First-principles data

- α-cristobalite SiO<sub>2</sub>(101) with single silanols (one OH per surface Si) at 4.9 per nm², reaction O-SiHMe(OEt)* + O3 → O-SiH(OEt)(OOOMe)* (oxidant's insertion; following O-H* + SiHMe(OEt)2 → O-SiHMe(OEt)* + EtOH; the grafted Si is bonded to one O of the surface), periodic surface cell, 1.63 nm²: HSE06-D3(BJ)//r2SCAN+rVV10 (remark: not checked against measurements) adsorption energy prior to reaction, negative for binding -0.18 eV, energy change on going from the separated reactants to the product -2.83 eV, reaction energy relative to the separated reactants, product at the best site found -2.91 eV